DFT results

Formula; Symmetry; Case; Method; Remark; Result
Sn2GeSiO8; Imm2, No. 44; -; r2SCAN; -; directionally averaged hole effective mass (harmonic mean) 1.399 mₑ
AgPS (100); Pnma, No. 62; 11.8 Å film; MS-B86bl; -; E_vac − E_VBM 4.5 eV
Rh2Te; P31m, No. 157; neutral missing Te atom (site 1 of 2), 27-atom cell; HSE06; -; electronic density of states near the Fermi level (within about 0.4 eV) 0.582 states/eV per atom
CsRbBr2F2; Cmcm, No. 63; -; LDA; -; K_0 29 GPa
CaIn2SnBi2; Pmc21; (010) surface, 10.7 Å film; PBEsol; -; work function φ 2.7 eV
cubic pyrochlore scandium pyrogermanate; -; -; PBEsol; -; median energy of optical transitions 7.838 eV
RuCo2CuAl4; C2/m; Ir substituting for Co, 1 in 8; AM05; doubtful: it includes the strain energy of another functional's geometry; substitution energy -0.5 eV
In2GaSb3; Imm2, No. 44; -; LDA; doubtful: it includes the strain energy of another functional's geometry; E_form -0.1 eV atom⁻¹